compound & symmetry & system & theory & remark & me* [m0] \\
\hline
Th4PNAs2O2 & Pm & - & PBEsol & - & 0.66 \\
rhombohedral MgCdZn3Te5 & R3m & - & PBEsol & - & 0.09 \\
hexagonal MgCuP & P63mc & - & SCAN+rVV10 & - & 0.34 \\
monoclinic SnGeS2Se2 & Cm & sheet, 2 monolayers & LDA & doubtful & 0.32 \\
rhombohedral Rh4P4SeS3 & R3 & - & r2SCAN & doubtful & 1.25 \\
tetragonal RbKCaH4 & I4mm & - & OFR2 & - & 0.84 \\
orthorhombic Cd4ZnSTe4 & Imm2 & - & vdW-DF & - & 0.08 \\
monoclinic SrAsO3 & C2/m & - & PBEsol & doubtful & 0.27 \\
AlNbO4 & C2/c & - & MS2 & - & 4.38 \\
Zn2SnGeN4 & Pc & - & r2SCAN & - & 0.14 \\
tetragonal ThNI (thorium nitride iodide) & P4/nmm & - & rev-vdW-DF2 & - & 0.73 \\
rhombohedral SrCaNCl & R3m & - & PBEsol & - & 0.55 \\
rhombohedral HgSrO2 & R-3m & - & r²SCAN+D3(BJ) & - & 0.59 \\
monoclinic Zn2ZrSn3O10 & Cm & - & r2SCAN & - & 0.33 \\
monoclinic Tl2CSe2S & Cc & - & mBEEF & - & 1.77 \\
double perovskite MgLa2ZrO6 & - & - & r²SCAN+D3(BJ) & doubtful & 2.77 \\